Computed values

| compound | case | theory | remark | result |
|---|---|---|---|---|
| (101)-oriented α-cristobalite SiO2 with 4.9 single surface silanol groups per square nanometer | etch step (*O)3SiBr + HF(g) → (*O)3SiF + HBr(g) (HF replacing Br), 1.63 nm² slab model | r2SCAN+rVV10 | - | highest occupied orbital energy of the initial slab on the absolute vacuum scale -7.97 eV; lowest unoccupied orbital energy of the initial slab on the absolute vacuum scale -1.59 eV; difference in outward supercell dipole between the transition state and the starting surface (TS minus surface) 0.03 e Å |
| Si(100)-(2×1):F with one F per dimer atom | etch step (*O)2(*SiF)SiF + HF(g) → (*O)(*SiF)SiF2 + *OH (HF breaking the Si-O back bond; O inserted in two of its back bonds), 1.18 nm² slab model | r2SCAN+rVV10 | its k-points omit Γ, so the gap may be too wide | highest occupied orbital energy of the initial slab on the absolute vacuum scale -6.78 eV; lowest unoccupied orbital energy of the initial slab on the absolute vacuum scale -5.24 eV |
| amorphous Si3N4 film surface with NH2 and NH site densities of 4.3 and 4.3 nm⁻², respectively | inhibitor layer of 1-octanethiol (bound by OctSH + NH2* → C8H17S* + NH3), in-plane cell area 1.16 nm², areal density of 0.9 molecules/nm² | r2SCAN+rVV10 | one patch of a glass that a learned potential made; the slab has a lower form; this layer may not form | HOMO level of the slab relative to vacuum -4.80 eV; LUMO energy of the slab relative to the vacuum level -0.85 eV |
| hydroxylated monoclinic HfO2(-111), with 2.3 terminal OH and 2.3 bridging OH per nm², after adsorbing 3.1 HCl per nm² | 1.31 nm² cell | HSE06//r2SCAN+rVV10 | a rebuilt layer, which a real surface needn't reach | slab VBM vs. vacuum -7.89 eV; CBM of the slab vs. vacuum -2.34 eV |